With DFT-LDA, we obtain for t-phase ZrO2 (P42/nmc) with 3.12% Sr (cation-site basis) and 1.56% compensating O vacancies (O-site basis) (zero stress, one Zr31SrO63 special quasirandom structure (SQS)) (remark: the same calculation in r2SCAN+rVV10 missed its lab check) a ΔE vs. Pca2_1 of 1.7 meV per formula unit.
Calculations on a stack of SiO2 on 4H-SiC(11-20) (interface #2) with r2SCAN meta-GGA (remark: one small model of the interface; the same calculation in HSE06 missed its lab check) yield a valence band offset (VBM of 4H-SiC less that of amorphous SiO2) of 1.68 eV and a conduction band offset (CBM of amorphous SiO2 less that of 4H-SiC) of 2.08 eV.